Calculated properties

[r2SCAN+rVV10] polar orthorhombic (Pca21) HfO2 with La on 6.25% of the cation sites and P on 6.25% of the cation sites, stress-free, one quasi-random Hf28La2P2O64 cell (remark: the polar phase is strongly distorted): ECN of La = 6.7, mean bond length around La = 2.392 Å, ECN of Hf = 6.3, mean bond length around Hf = 2.118 Å, ECN of P = 4.0, mean bond length around P = 1.553 Å
[r2SCAN+rVV10] a (001) superlattice of perovskite SrTiO3 and LaScO3, 1 and 1 cation planes in turn, stress-free, space group Pc (remark: not checked against measurements): ECoN(La) = 7.9, maximum La displacement from the ideal position = 0.22 Å, mean bond distance around Ti = 1.948 Å, smallest nearest-neighbor distance around Ti = 1.883 Å, ECoN(Ti) = 5.5, maximum Ti displacement from the ideal position = 0.15 Å
[r2SCAN+rVV10] non-polar orthorhombic (Pbcn) HfO2 with La on 3.12% of the cation sites and H on 1.56% of the anion sites, stress-free, one quasi-random Hf31LaO63H cell: ECN of La = 6.2, mean bond length around La = 2.346 Å, ECN of Hf = 5.8, mean bond length around Hf = 2.080 Å, ECN of O = 2.9, mean bond length around O = 2.083 Å
[r2SCAN+rVV10] polar orthorhombic (Pca21) HfO2 with La on 6.25% of the cation sites and V on 6.25% of the cation sites, stress-free, one quasi-random Hf28La2V2O64 cell: ECN of La = 6.8, mean bond length around La = 2.374 Å, ECN of Hf = 6.5, mean bond length around Hf = 2.125 Å, ECN of V = 4.4, mean bond length around V = 1.820 Å